| Formula | Symmetry | Case | Functional | Remark | Result |
|---|---|---|---|---|---|
| Ag$_{3}$LiI$_{4}$ | I$\bar{4}$2m | - | PBEsol+D3 | without LO-TO splitting | highest-frequency Γ mode without LO–TO splitting 320 cm^-1 |
| Ga$_{3}$Ru$_{2}$ | I4/mmm | -0.75% uniaxial strain along [100] | r²SCAN+D3(BJ)-ATM+SOC | - | density of electronic states g(E) within roughly 0.2 eV on either side of the Fermi level 0.336 states/eV per atom; elastic strain energy 0.588 meV/atom; uniaxial stress (tension positive) -1.840 GPa |
| VTa$_{2}$N$_{3}$ | P$\bar{6}$2c | - | DFT-PBEsol | without LO-TO splitting | highest-frequency Γ mode without LO–TO splitting 766 cm^-1 |
| SnMo$_{2}$Ti | Ama2 | - | DFT-PBEsol | - | elastic Debye temperature θ$_{D}$ 412.9 K |